At the DFT (r2SCAN) level, Os5Hf4Si (P4/mmm) shows a net spin moment of 0.0 Bohr magnetons per atom.

At the DFT (r2SCAN) level, CrKO2 (P63/mmc) shows a highest magnetic moment on any atom of 2.44 Bohr magnetons, a magnetic polarization J of 0.00 T and an energy advantage of parallel spin alignment over the best alternative arrangement of -12 meV per magnetic atom.